First-principles data

formula & symmetry & case & method & remark & highest stable charge state [e] & lowest value of q among the stable charge states [e] \\
\hline
cubic ordered Ga0.875Al0.125As & #216 & interstitial Mg, ordered alloy & DD-RSH-CAM & a further charge may be stable; a lower state may be missing; this method missed its lab check & 2 & 0.00 \\